First-principles data

compound, symmetry, method, lowest zone-centre optic mode frequency (negative when imaginary) [1/cm]
NiGe2 (nickel germanide), "Fm-3m, No. 225", PET-OMat-S (machine-learned potential), 172.9